DFT results

Calculations on one Ne atom in amorphous organosilicate dielectric (SiCOH) averaging 0.67 methyl groups per silicon atom (simulated as Si27C18O45H54) with transition-state theory on r2SCAN+rVV10 (remark: not checked against measurements; the glass is a bond-switching model; uncertain by an order of magnitude or more; a real film may be far more permeable; in some cells a lower path may be missing, or the top is approximate, as no saddle converged) yield a log10 of the permeation coefficient in mol/(m·s·Pa) (low-pressure limit, 25 °C, median of 5 cells) of -13.6, a log10 of the permeation coefficient in mol/(m·s·Pa) (low-pressure limit, 200 °C, median of 5 cells) of -13.4 and a log10 of the permeation coefficient in mol/(m·s·Pa) (low-pressure limit, 400 °C, median of 5 cells) of -13.2.